Computed values

Crystal; Case; Theory; Remark; Electronic reaction energy [eV]; Reaction free energy with each gas at 1 bar (200 °C) [eV]; Reaction free energy with each gas at 1 bar (300 °C) [eV]; Reaction free energy with each gas at 1 bar (400 °C) [eV]
reaction MoBr4(g) + 2 chd(g) → Mo(s) + 2 C6H6(g) + 4 HBr(g); chd: 1,3-cyclohexadiene; optB88-vdW//rev-vdW-DF2; this method missed its lab check, putting depositions too far uphill; 0.72; -1.40; -1.76; -2.11